Simulation summary

According to PET-OMat-S (machine-learned potential), a neutral Hg-on-S antisite in tetragonal ordered Cd<sub>0.5</sub>Hg<sub>0.5</sub>S in P-4m2 (32-atom cell, from the pure elements) has a formation enthalpy of 2.19 eV.

At the PW91 level, a neutral Cs vacancy in rhombohedral CsCaH<sub>3</sub> in R-3m (under -1% of biaxial strain in the (111) plane (on the ordered crystal's own axes), 45-atom cell, from the pure elements) (remark: doubtful: it includes the strain energy of another functional's geometry) shows a formation enthalpy of 3.78 eV.

According to rSCAN, a neutral B vacancy in zinc-blende BP in F-43m (54-atom cell, P-rich) (remark: doubtful: it includes the strain energy of another functional's geometry) has a formation enthalpy of 3.11 eV.

At the DFT (PBE) level, a neutral O vacancy (next to 3 Mg and 1 Zn) in rhombohedral ordered Mg<sub>0.5</sub>Zn<sub>0.5</sub>O in R3m (28-atom cell, from the pure elements) shows a formation enthalpy of 5.29 eV.